Crystal  System  Method  Remark  Thermochemical threshold energy at 0 K [eV]
gas-phase dissociative ionization e⁻ + ZnCl2(NMe3) → ZnCl(NMe3)⁺ + Cl + 2 e⁻  -  r2SCAN-D4//ωB97X-D3(BJ)  not checked against measurements  10.47
reaction SnH(OH)₂(g) + e⁻ → SnH(OH)(g) + OH⁺(g) + 2e⁻  -  B2GP-PLYP-D3(BJ)//ωB97X-D3(BJ)  not checked against measurements  15.26
gas-phase dissociative ionization e⁻ + 2-C4F8 → CF3CFCF + CF3⁺ + 2 e⁻  parent molecule: (E)-octafluoro-2-butene  B2GP-PLYP-D3(BJ)//ωB97X-D3(BJ)  this method's mean absolute error is over its lab check's limit  13.41
dissociative electron attachment to gas-phase CF₃OH forming OH⁻ and CF₃  parent molecule: trifluoromethanol  B2GP-PLYP-D3(BJ)//ωB97X-D3(BJ)  not checked against measurements  3.01
dissociative electron attachment to gas-phase ClNO₂ yielding O⁻ and ClNO  -  PBE0-D3(BJ)//ωB97X-D3(BJ)  not checked against measurements  1.83
dissociative electron attachment to gas-phase SnCl₃(OCH₂CF₃) forming OCH₂CF₃⁻ and SnCl₃  -  r2SCAN-D4//ωB97X-D3(BJ)  not checked against measurements  0.53
gas-phase dissociative ionization e⁻ + Al(OiPr)2 → Al(OiPr) + OiPr⁺ (rearranged) + 2 e⁻  -  PBE0-D3(BJ)//ωB97X-D3(BJ)  not checked against measurements  8.38
electron-induced loss of a singly charged iodine cation from gas-phase VI₂ leaving neutral VI and 2 free electrons  -  PBE0-D3(BJ)//ωB97X-D3(BJ)  not checked against measurements; includes a large, rough spin-orbit shift  13.64
the gas-phase dissociative ionization e⁻ + MoCp2F → MoCp2 + F⁺ + 2 e⁻  -  PBE0-D3(BJ)//ωB97X-D3(BJ)  not checked against measurements  21.78
reaction NiOF(g) + e⁻ → NiO⁺(g) + F(g) + 2e⁻  -  r2SCAN-D4//ωB97X-D3(BJ)  not checked against measurements  13.99
gas-phase dissociative electron attachment e⁻ + WO2Me2 → WO2Me + CH3⁻  -  CCSD(T)//ωB97X-D3(BJ)  not checked against measurements; some of this molecule's thresholds have a large triples correction  3.45
gas-phase dissociative electron attachment e⁻ + Rh(OMe)3 → Rh(OMe)2 + OCH3⁻  -  CCSD(T)//ωB97X-D3(BJ)  not checked against measurements  0.84
gas-phase ion-pair formation e⁻ + Nb(NtBu)H2 → Nb(NtBu)H⁺ + H⁻ + e⁻  -  CCSD(T)//ωB97X-D3(BJ)  not checked against measurements; some of this molecule's thresholds have a large triples correction  8.83
electron-induced loss of a singly charged fluorine cation from gas-phase HfH₂F leaving neutral HfH₂ and 2 free electrons  -  ωB97M-V//ωB97X-D3(BJ)  not checked against measurements; a structure keeps a stray imaginary mode; spin-contaminated  24.46
dissociative electron attachment to gas-phase CrO₂F yielding F⁻ and CrO₂  -  B2GP-PLYP-D3(BJ)//ωB97X-D3(BJ)  not checked against measurements; the double hybrid and the other functionals disagree; spin-contaminated  -0.02
dissociative attachment (e + ZrF → Zr⁻ + F, gas phase)  -  B2GP-PLYP-D3(BJ)//ωB97X-D3(BJ)  not checked against measurements; a ground state's spin is unsure; spin-contaminated; an atom's spin-orbit lowering may be too small  6.11
electron-induced loss of a singly charged fluorine cation from gas-phase HfF₂(OH)₂ leaving neutral HfF(OH)₂ and 2 free electrons  -  PBE0-D3(BJ)//ωB97X-D3(BJ)  not checked against measurements  24.19
the gas-phase dissociative ionization e⁻ + 1,3,5-C6H3F3 → C6H3F2 (SMILES Fc1c[c]cc(F)c1) + F⁺ + 2 e⁻  parent molecule: 1,3,5-trifluorobenzene  CCSD(T)//ωB97X-D3(BJ)  -  22.70
gas-phase dissociative electron attachment e⁻ + Ti(tBu)Cl3 → TiCl3⁻ + tBu  -  B2GP-PLYP-D3(BJ)//ωB97X-D3(BJ)  not checked against measurements  0.19
dissociative electron attachment to gas-phase PF₄ yielding F⁻ and PF₃  -  r2SCAN-D4//ωB97X-D3(BJ)  not checked against measurements  -0.57
gas-phase dissociative electron attachment e⁻ + IrCp(CO)(CNMe) → IrCp(CNMe)⁻ + CO  CNMe: methyl isocyanide  PBE0-D3(BJ)//ωB97X-D3(BJ)  not checked against measurements  1.79
the gas-phase ion-pair formation e⁻ + Ge(SiH3)2 → Ge(SiH3)⁺ + SiH3⁻ + e⁻  -  B2GP-PLYP-D3(BJ)//ωB97X-D3(BJ)  not checked against measurements  8.73
the gas-phase dissociative ionization e⁻ + AlHBr2 → AlHBr + Br⁺ + 2 e⁻  -  r2SCAN-D4//ωB97X-D3(BJ)  not checked against measurements  16.07
electron-impact ion-pair formation from gas-phase SnHBr₃ giving SnBr₃⁺ and H⁻  -  PBE0-D3(BJ)//ωB97X-D3(BJ)  not checked against measurements  10.34
reaction Ni(CO)₂(NH₃)(g) + e⁻ → Ni(CO)(NH₃)(g) + CO⁺(g) + 2e⁻  -  ωB97M-V//ωB97X-D3(BJ)  not checked against measurements  15.20
gas-phase dissociative electron attachment e⁻ + Mo(iPrCp)H → Mo(iPrCp)⁻ + H  -  PBE0-D3(BJ)//ωB97X-D3(BJ)  not checked against measurements; a ground state's spin is unsure  2.09
gas-phase dissociative electron attachment e⁻ + SiEt2Cl → SiEtCl⁻ + C2H5  -  CCSD(T)//ωB97X-D3(BJ)  not checked against measurements  1.33
gas-phase dissociative electron attachment e⁻ + SiMe3(NiPr2) → SiMe3 + NiPr2⁻  -  ωB97M-V//ωB97X-D3(BJ)  not checked against measurements  3.30
gas-phase dissociative ionization e⁻ + Ge(OH)(dmamp) → Ge(OH) + dmamp⁺ (rearranged) + 2 e⁻  dmamp: 1-dimethylamino-2-methyl-2-propoxo  PBE0-D3(BJ)//ωB97X-D3(BJ)  not checked against measurements  9.12
the gas-phase dissociative electron attachment e⁻ + SiMe2I2 → SiMe2I⁻ + I  -  ωB97M-V//ωB97X-D3(BJ)  not checked against measurements  1.39
reaction TiF(NH₂)(g) + e⁻ → Ti(NH₂)⁺(g) + F(g) + 2e⁻  -  B2GP-PLYP-D3(BJ)//ωB97X-D3(BJ)  not checked against measurements  12.73
gas-phase dissociative electron attachment e⁻ + ZrCp(NMe2)2 → Zr(NMe2)2⁻ + Cp  -  ωB97M-V//ωB97X-D3(BJ)  not checked against measurements  4.14